Calculated properties

Crystal, Space group, Method, Magnetic moment per atom [μB/atom]
As1 Mn1 Ra1 Sb1, P4/nmm, r²SCAN, 0.0